| Formula | Space group | System | Functional | Remark | Result |
|---|---|---|---|---|---|
| cubic MoNb2Hf | F-43m | Zr(Hf) center, 1 in 8 | GGA-PBEsol | - | density of states N(E) averaged over approximately E_F ± 0.4 eV 1.361 states/eV per atom |
| hexagonal GaFe3Si2 | P6/mmm | - | HSE06 hybrid DFT | doubtful: it includes the strain energy of another functional's geometry | formation energy from the elements -0.04 eV atom⁻¹ |